Simulation summary

compound & space group & case & theory & remark & result \\
\hline
rubidium orthosilicate & P-1 & - & DFT-r2SCAN & - & mean electron effective mass 0.45 m_e \\
SrIr5Zn7 & C2 & gallium atom occupying a zinc lattice site (next to 4 Ir and 6 Zn), substitution level 1/14 & DFT-PBEsol & - & density of states within about 0.4 eV of the Fermi level 0.567 states/eV per atom \\
calcium & - & (0001) film, with a thickness of about 13 Å & DFT-PBEsol & - & theoretical band gap 0.00 eV \\
Co3Cu & R-3m & (11-20) surface, 4.9 Å film & MACE-MPA-0 (machine-learned potential) & - & surface energy 2.24 J/m2 \\
hexagonal InGaO3 & P63/mmc & yttrium atom occupying an indium lattice site, substitution level 1/6 & rev-vdW-DF2 & doubtful: it includes the strain energy of another functional's geometry & substitution energy -5.10 eV \\
L12 SnNi3 & - & - & DFT-r2SCAN & - & Poisson's ratio (Hill average) 0.297; longitudinal speed of sound in a polycrystal 5.579 km/s; transverse speed of sound in a polycrystal 2.997 km/s; elastic Debye temperature 428.3 K \\
Pb2SnSTe2 & P-3m1 & phosphorus atom occupying a sulfur lattice site, substitution level 1/4 & DFT-HSE06 & - & theoretical widest gap near the Fermi level 0.248 eV; theoretical gap between filled and empty levels 0.000 eV \\
LaAg3Al & I4mm & tin atom occupying an aluminum lattice site, substitution level 1/5 & BEEF-vdW & - & density of states within about 0.4 eV of the Fermi level 0.678 states/eV per atom \\
WPt2 & Immm & - & EAM (force field) & - & volume 16.1 Å³/atom \\
(010) InGa4As4Sb surface & Imm2 & 8.3 Å thick layer & DFT-PBEsol & - & theoretical band gap 0.65 eV \\
(010) BaCo2Ga5 surface & Immm & 6.9 Å thick layer & DFT-r2SCAN & doubtful & density of states within about 0.2 eV of the Fermi level 0.456 states/eV per atom \\
CsAcSSe & R3m & (11-20) surface, 8.9 Å film & LAK & - & ionization energy 4.34 eV \\
Rh2AuIn & P4/mmm & - & PBEsol+DMFT & - & largest lasting moment of a d shell in the paramagnet 0.173 μB; largest instantaneous moment of a d shell 1.191 μB \\
PH4Br & P4/nmm & neutral H vacancy, 48-atom cell & r²SCAN+D3(BJ) & - & net spin moment of the cell 1 μB; largest spin moment on one atom 0.216 μB \\
LaScHfPt2 & I-4m2 & - & DFT-HSE06 & - & formation energy -1.09 eV/atom \\
TiCu3AgAl & Amm2 & - & OFR2 & doubtful: it includes the strain energy of another functional's geometry & energy of mixing from TiCu4Al and TiAg4Al in the Cmmm structure 44.85 meV/atom \\